r2SCAN meta-GGA predicts that Hf2Pd4ZnAl [P-3m1] has a nearest neighbours (Pd–Al) of 2.57 Å, a nearest neighbours (Pd–Zn) of 2.57 Å and a nearest neighbours (Hf–Pd) of 2.81 Å.
HSE06 hybrid DFT predicts that Cs2Cd3Cl8 [#12] has a theoretical band gap of 5.0 eV.
r2SCAN+U gives epsilon-lithium vanadyl phosphate a shear modulus of 52.3 GPa, a Young's modulus of 132 GPa, a Poisson ratio of 0.26, a density of 3.31 g/cm³, a hydrostatic bulk modulus of 87.3 GPa and a universal anisotropy index of 0.96.
r2SCAN+rVV10 predicts that FrGdPo2 [#166] has a hole mass (in the ab plane) of 0.39 m_e and a hole mass (along c) of 3.1 m_e.
r2SCAN meta-GGA predicts that ruthenium-99 Mössbauer spectra of CuRuO3F [#2] has an isomer shift against Ru metal (Ru) of -0.04 mm/s, a quadrupole coupling (Ru) of 0.44 mm/s, a field gradient Vzz (Ru) of 5.67 ×10²¹ V/m² and a field gradient's asymmetry (Ru) of 0.96.
r2SCAN meta-GGA gives Sc2Mg2AuHgZn2 [#115] an interband ε2 (0.5 eV) of 42, an interband ε2 (0.75 eV) of 49, an interband ε2 (1 eV) of 45, an interband ε2 (1.25 eV) of 30, an interband ε2 (1.5 eV) of 15 and an interband ε2 (2 eV) of 10.
r2SCAN meta-GGA gives YPd4Cu2Ga [R-3m] (remark: elastically unstable) an elastic constant (C11) of 192 GPa, an elastic constant (C12) of 135 GPa, an elastic constant (C13) of 103 GPa, an elastic constant (C33) of 150 GPa, an elastic constant (C44) of 7.0 GPa and an elastic constant (C14) of -31.5 GPa.
r2SCAN+rVV10 gives ScTeS [#63] a width of hyperbolic range of 0.88 eV and a mean interband ε2 from 800 to 2500 nm of 2.6.
r2SCAN+rVV10 predicts that ThSbTe [P4/nmm] has a mean interband ε2 from 800 to 2500 nm of 7.3.
r2SCAN meta-GGA predicts that L21 GdAg2In has a nearest neighbours (Ag–In) of 3.03 Å and a nearest neighbours (Gd–Ag) of 3.03 Å.
r2SCAN meta-GGA gives Mg2Ag2Bi [#127] a unscreened plasma energy of free electrons of 6.92 eV, a least unscreened plasma energy over polarisations of 6.54 eV, a lowest plasmon of 10.74 eV, a plasmonic quality −ε1/ε2 at 633 nm of 0.88, a sunlight absorbed by an opaque piece of 22 % and a daylight through a 10 nm film of 18 %.
HSE06 hybrid DFT gives Mn3FeNb8O24 [P2] a theoretical band gap of 2.6 eV.